Simulation summary

TaNiGa, slab model of the (110) surface, about 12 Å thick, with In for the outermost Ga by DFT-r2SCAN -> work function 4.23 eV
tetragonal Ti5B2Se (I4/mcm, No. 140), neutral hydrogen interstitial defect (H_i), 32-atom cell by DFT (LDA) -> density of states within about 0.4 eV of the Fermi level 0.998 states/eV per atom
triclinic Sn2GeTe4 (P-1, No. 2), neutral tellurium vacancy (VTe) (5-fold site), 35-atom cell by DFT-r2SCAN -> density of states within about 0.4 eV of the Fermi level 0.367 states/eV per atom
monoclinic KNa2Au3C6 (C2/m, No. 12) by DFT-r2SCAN -> volume 20.2 Å³ per atom
Fe6CoPt (I4/mmm), Ga substituting for Pt, 1 in 4 by PBEsol+DMFT -> largest lasting moment of a d shell in the paramagnet 2.218 μB, largest instantaneous moment of a d shell 2.564 μB
tetragonal BaMn2Sn2 (I4/mmm, No. 139), neutral tin vacancy (VSn), 25-atom cell, from the pure elements by DFT-PBEsol -> formation energy 1.97 eV
ZrPtZnIn (F-43m) by DFT-HSE06 -> calculated band gap 0.00 eV
tetragonal Ti2NbRu3(101) (P4/mmm, No. 123), 8.7 Å film by DFT-HSE06 -> work function 3.77 eV
MoSSe (Pnnm), sheet, 1 layer by DFT (LDA) -> electron affinity 4.15 eV
tetragonal NdTeCl (P4/nmm, No. 129) by PBEsol+SOC -> calculated band gap 0.00 eV
monoclinic Nb2W6Mo3(110) (C2/m, No. 12), 8.8 Å film by DFT-r2SCAN -> work function 4.37 eV
orthorhombic Ti3NbRu3Co (Amm2, No. 38), aluminum at the cobalt position (AlCo), 1 in 4 by N12 (remark: doubtful: it includes the strain energy of another functional's geometry) -> substitution energy 0.09 eV
monoclinic BaAu3TlIn2 (Pm, No. 6) by SevenNet-l3i5 (machine-learned potential) -> volume 26.1 Å³ per atom
trigonal BaScP2O8 (P-3m1, No. 164), neutral lithium interstitial defect (Li_i), 36-atom cell by HSEsol -> density of states within about 0.4 eV of the Fermi level 0.507 states/eV per atom
Cu2ZnSnS4 (I-4), Ir substituting for Sn, 1 in 4 by DFT-PBEsol (remark: doubtful) -> net spin moment of the cell 0.937 μB, largest spin moment on one atom 0.346 μB
orthorhombic Ti3Ru4Al (Pmmm, No. 47), platinum at the ruthenium position (PtRu) (next to 4 Al and 4 Ti), 1 in 16 by PET-OMat-S (machine-learned potential) -> substitution energy -0.80 eV
Cd3HgSe2S2 (Amm2) by DFT-PBEsol -> transverse speed of sound in a polycrystal 1.634 km/s, elastic Debye temperature 183.6 K
trigonal Mg2GeO4 (P-3m1, No. 164) by DFT-PBEsol -> mean electronic relative permittivity 3.211, long-wavelength refractive index (mean over directions) 1.792, birefringence (extraordinary less ordinary index) 0.070; vs lab value: Mg2GeO4 (spinel, Fd-3m): refractive index = 1.768 (at 589 nm)
tetragonal MoCu(110) (P4/mmm, No. 123), 9.1 Å film by HISS -> density of states within about 0.2 eV of the Fermi level 0.646 states/eV per atom
TiRu3P2 (Pmc21), neutral Ru vacancy (site 2 of 3), 24-atom cell by DFT-r2SCAN -> mean outward shift of the defect site's first shell of neighbours -0.066 Å, largest shift of a host atom 0.356 Å
hexagonal ordered Mg4.5Cd0.5Au3 (P-6, No. 174), close pair by PET-OMAD-S (machine-learned potential) -> interaction energy of the pair (negative for attraction) 0.075 eV
Rh (R-3m), (0001) surface, 19.6 Å film by DFT-r2SCAN -> mean distance to the nearest neighbour 2.660 Å, distance between the film's outermost nuclei 17.40 Å, shortest distance between two atoms 2.648 Å
cubic SrW4O12 (Im-3m, No. 229), neutral oxygen vacancy (VO), 34-atom cell by DFT-HSE06 (remark: doubtful) -> density of states within about 0.4 eV of the Fermi level 0.196 states/eV per atom
wolframite-type ScTaO4 (P2/c, No. 13), nickel at the tantalum position (NiTa), 1 in 4 by DFT-r2SCAN -> lattice constant a 4.772 Å, lattice constant b 5.590 Å, lattice constant c 5.084 Å, mean distance from the doped site to its 6 nearest neighbours 1.880 Å, change in volume per atom -3.027 %